Compound, Case, Method, Remark, Hf 4f7/2 BE shift from the substrate signal [eV]
"aminated monoclinic HfO2(001), with 3.8 bridging NH2 and 3.8 bridging OH per nm²", "Hf atom (in Cl3Hf; bonded to 3 Cl, and to N and 2 O of the surface) of the adsorbed product of the step N-H* + HfCl4 → N-HfCl3* + HCl, coverage 0.95 per nm²", PBEsol ΔSCF on r2SCAN+rVV10 geometries, "its lab check passed, but had no case like this; the surface is metastable, as it has a lower form; the product may have lower forms; less sure for a transition metal in a compound", 0.15